Calculated properties

Compound  Symmetry  Theory  Remark  Result
Tb3CuSnSe7  P63  DFT-HSE06  4f levels left out  computed smallest direct band-gap energy E_g,dir 1.93 eV; computed energy gap including spin-orbit interaction 1.86 eV; computed direct band gap with SOC 1.86 eV
VWCr  I4mm  DFT-r2SCAN  -  σ_abs/V for a small spherical nanoparticle in water at λ = 400–700 nm 9.5 μm²/μm³; σ_abs/V for a small spherical nanoparticle in water at λ = 700–1350 nm 4.1 μm²/μm³
KScUSe5  Cmcm  r2SCAN+rVV10  -  E_hull 0.0 meV per atom; cohesive energy E_c 4.64 eV/atom; calculated density 5.62 g/cm^3; formation energy with SOC -1.561 eV/atom
Pd₃Sb₂Se₂  C2/m  DFT-r2SCAN  -  D(E_F) with spin-orbit interaction 0.29 per eV per atom
NaZnUN₃  P2₁/m  DFT-r2SCAN  -  formation energy from the elements -0.83 eV/atom
La2Nd2O4Se3  Amm2  DFT-r2SCAN  -  minimum La–O interatomic distance 2.33 Å; minimum Nd–O interatomic distance 2.37 Å; nearest-neighbour spacing d(Se–Se) 2.49 Å
La₃Rh₂CuIn₃  P6̄2m  DFT-r2SCAN  -  number of electrons in occupied 5d states per La atom 2.2; DOS-weighted average of E − E_F over occupied La 5d states -2.22 eV; number of electrons in occupied 4f states per La atom 0.2; DOS-weighted average of E − E_F over occupied La 4f states -1.52 eV; number of electrons in occupied 4d states per Rh atom 8.4; DOS-weighted average of E − E_F over occupied Rh 4d states -2.11 eV
AcMgH₅  Cmcm  DFT-r2SCAN  -  ⟨q_Bader⟩(Ac) 2.02 e; ⟨q_Bader⟩(Mg) 1.68 e; ⟨q_Bader⟩(H) -0.74 e